Within DFT (LDA), AgCuSnSe3 (Cm) (-0.75% uniaxial strain along [100]) is found to have a DOS near EF (about ±0.2 eV) of 0.098 states/eV per atom. A sheet of FeSe was studied in WC (remark: doubtful), where its DOS near EF (about ±0.2 eV) equals 0.679 states/eV per atom. monoclinic PbSn₂Si₅ (No. 6) (under biaxial strain of +3.6% in the (001) plane, other dimensions fixed) was studied in DFT-PBE, where its DOS near EF (about ±0.2 eV) equals 0.048 states/eV per atom, its energy relative to the unstrained structure equals 27.62 meV atom⁻¹ and its mean in-plane stress σ∥ (positive = tensile) equals 4.283 GPa. Within DFT-PBEsol, cubic niobium metal (Nb) (No. 229) is found to have a DOS near EF (about ±0.2 eV) of 1.460 states/eV per atom and an avg. Fermi velocity vF of 5.811 10⁵ m/s. Within DFT (LDA), orthorhombic NiTi₂ZrSi₄ (No. 25) is found to have a DOS near EF (about ±0.2 eV) of 0.650 states/eV per atom. hexagonal AuPtBa₂As₂ (No. 187) ((11-20) plane strained biaxially by +1.5%) was studied in DFT-PBE, where its DOS near EF (about ±0.2 eV) equals 0.336 states/eV per atom, its energy relative to the unstrained structure equals 3.129 meV atom⁻¹ and its mean in-plane stress σ∥ (positive = tensile) equals 1.213 GPa. hexagonal GaNaSSe (No. 187) was studied in PBE+D3, where its DOS near EF (about ±0.2 eV) equals 0.472 states/eV per atom. Within DFT-PBEsol, rhombohedral Al₂PBi (No. 160) (remark: doubtful) is found to have a DOS near EF (about ±0.2 eV) of 0.060 states/eV per atom.